Calculated properties

Compound, Theory, Remark, Result
CaMg2As2 (10-11) (P-3m1)/CdSiAs2 (110) (I-42d) junction, r²SCAN+rVV10, -, ideal work of separation 0.47 J m⁻²; d_min (film–substrate) 2.51 Å; interfacial dipole -1.26 eV
CaAl4O7 (100) (C2/c)/TiO2 (101) (P42/mnm) junction, r²SCAN+rVV10, -, ideal work of separation 1.34 J m⁻²; d_min (film–substrate) 1.85 Å; interfacial dipole -0.79 eV
Ta2N (0001) (P-31m)/NdZn (111) (Pm-3m) junction, r²SCAN+rVV10, -, ideal work of separation 3.33 J m⁻²; d_min (film–substrate) 2.71 Å; ΔΦ (film relative to the substrate) 1.35 eV
W (110) (Pm-3n)/NbIr (101) (P4/mmm) junction, r²SCAN+rVV10, -, ideal work of separation 4.99 J m⁻²; d_min (film–substrate) 2.58 Å; ΔΦ (film relative to the substrate) 0.54 eV
Fm-3m Th(111) on P3121 BaZnO2(0001), r²SCAN+rVV10, this method failed a lab check: work of separation, ideal work of separation 2.62 J m⁻²
S-terminated Ti2SC (0001) with a Mg (0001) overlayer, r²SCAN+rVV10, -, ideal work of separation 2.11 J m⁻²; work of adhesion (limited to the metal's work of cohesion) 1.33 J m⁻²; θc 0 degrees; vertical distance across the interface 1.96 Å
CoSi (110) (P213)/DyNiSb (110) (F-43m) junction, r²SCAN+rVV10, this method failed a lab check: work of separation, ideal work of separation 2.81 J m⁻²
Y5Si3 (10-10) (P63/mcm)/Hf2Si (101) (I4/mcm) junction, r²SCAN+rVV10, -, ideal work of separation 3.14 J m⁻²; d_min (film–substrate) 2.43 Å; ΔΦ (film relative to the substrate) -0.47 eV
Pmc21 InGaN2(010) [wurtzite (10-10)] on Pmc21 AlInN2(010) [wurtzite (10-10)], r²SCAN+rVV10, -, ideal work of separation 3.81 J m⁻²; d_min (film–substrate) 2.15 Å; interfacial dipole 0.11 eV
B-terminated Ta2B (001) with a La (111) overlayer, r²SCAN+rVV10, -, ideal work of separation 3.08 J m⁻²; work of adhesion (limited to the metal's work of cohesion) 1.70 J m⁻²; θc 0 degrees; vertical distance across the interface 2.06 Å
TaN (10-10) (P-6m2)/CuNbO3 (110) (C2/m) junction, r²SCAN+rVV10, this method failed a lab check: work of separation, ideal work of separation 1.67 J m⁻²
Pt3Sn(111) on Ta2C(01−11) (anti-CdI2 structure), r²SCAN+rVV10, this method failed its lab check, ideal work of separation 3.74 J m⁻²; work of adhesion (limited to the metal's work of cohesion) 3.42 J m⁻²; θc 0 degrees
P63/mmc Pt2Si3(10-10) on Pm-3m PbTiO3(100), r²SCAN+rVV10, this method failed a lab check: work of separation, ideal work of separation 1.37 J m⁻²
SrMg2As2 (10-11) (P-3m1)/FeF2 (101) (P42/mnm) junction, r²SCAN+rVV10, -, ideal work of separation 0.92 J m⁻²; d_min (film–substrate) 2.04 Å; interfacial dipole -0.90 eV
Si (100) (Fd-3m)/La2SiO5 (10-1) (P21/c) junction, r²SCAN+rVV10, -, ideal work of separation 1.09 J m⁻²; d_min (film–substrate) 1.72 Å; interfacial dipole 1.71 eV
YB6 (111) with an In (101) overlayer, r²SCAN+rVV10, -, ideal work of separation 0.96 J m⁻²; work of adhesion (limited to the metal's work of cohesion) 0.96 J m⁻²; vertical distance across the interface 2.27 Å
Pm-3m Ti3InN(100) on Fm-3m Cu(100), r²SCAN+rVV10, -, ideal work of separation 3.41 J m⁻²; d_min (film–substrate) 2.11 Å; ΔΦ (film relative to the substrate) -0.99 eV
NiGe (011) (Pnma)/HfO2 (10-1) (P21/c) junction, r²SCAN+rVV10, this method failed a lab check: work of separation, ideal work of separation 1.29 J m⁻²
R-3m Bi(0001) on R-3m RbHoS2(10-14), r²SCAN+rVV10, this method failed a lab check: work of separation, ideal work of separation 0.31 J m⁻²
YSi2 (10-11) (P6/mmm)/Pd (110) (Fm-3m) junction, r²SCAN+rVV10, -, ideal work of separation 4.24 J m⁻²; d_min (film–substrate) 2.25 Å; ΔΦ (film relative to the substrate) -0.74 eV
BaCu2S2 (101) (Pnma)/Ge (111) (Fd-3m) junction, r²SCAN+rVV10, -, ideal work of separation 1.55 J m⁻²; d_min (film–substrate) 2.35 Å; interfacial dipole -0.82 eV
LaMg3 (100) (Fm-3m)/IrAs3 (100) (Im-3) junction, r²SCAN+rVV10, this method failed a lab check: work of separation, ideal work of separation 2.86 J m⁻²
Ta2Se3 (10-1) (P21/m)/LaPb3 (110) (Pm-3m) junction, r²SCAN+rVV10, -, ideal work of separation 1.02 J m⁻²; d_min (film–substrate) 3.02 Å; ΔΦ (film relative to the substrate) 1.27 eV
YOF (0001) (R-3m)/TeO2 (110) (P41212) junction, r²SCAN+rVV10, -, ideal work of separation 0.43 J m⁻²; d_min (film–substrate) 2.29 Å; interfacial dipole 0.79 eV